{"compound": "melt-quenched amorphous InGaZnO4 (quench rate 3 K/ps)", "system": "O atom (bonded to 1 In, 2 Ga and 1 Zn; 3.07 Å from the defect) at interstitial H (charge -1; as H on metal; nearest metals In at 1.8 Å, Ga at 1.9 Å, Ga at 2.5 Å, Ga at 2.8 Å and In at 3.8 Å)", "method": "DFT (r2SCAN)", "remark": "such values missed their lab check; a learned potential made the glass; usually not the lowest form at this charge; includes a lasting rearrangement of the glass", "C_Q(¹⁷O) [MHz]": -2.42, "electric field gradient asymmetry parameter": 0.58}
{"compound": "hydroxylated α-cristobalite SiO2(101) with 4.9 single silanols per nm²", "system": "reaction O-AlMe(OiPr)* + H → O-Al(OiPr)(CH2)* + H2 (hydrogen abstraction by a radical; following O-H* + AlMe2(OiPr) → O-AlMe(OiPr)* + CH4; the grafted Al is bonded to one O and one OH of the surface), slab model with a 1.63 nm² lateral cell", "method": "r2SCAN+rVV10", "remark": "not checked against measurements", "E_ads before reaction (negative = bound) [eV]": -0.09, "energy of reaction between isolated reactants and isolated products [eV]": -0.21, "E(adsorbed products) − E(separated reactants), before desorption [eV]": -0.30, "desorption energy of the gaseous product [eV]": 0.09}